HSE predicts that CdMgPd$_3$Si (R3m) has a bulk modulus K of 130 GPa.

DFT-LDA gives KSTl (P3m1) a bulk modulus K of 24 GPa.

HSE predicts that eta-N$_2$Ti$_3$ has a bulk modulus K of 237 GPa.

GGA-PBEsol predicts that ordered CaS$_{0.8}$Se$_{0.2}$ (I4/mmm) has a bulk modulus K of 59 GPa.

PET-OMAD-S (machine-learned potential) predicts that AsIn$_6$Sb$_5$ (P3m1) has a bulk modulus K of 43 GPa.

HSE gives CuMgScZn (F-43m) a bulk modulus K of 73 GPa.

GGA-PBEsol predicts that Cs3Li3Bi2 (R-3m) has a bulk modulus K of 12 GPa.

rev-vdW-DF2 gives Al$_3$AsBi$_3$In (Amm2) a bulk modulus K of 41 GPa.